Computed values

r2SCAN predicts that SrPtO3 (space group P6322) has a hole mass (harmonic mean over directions) of 2.214 m_e.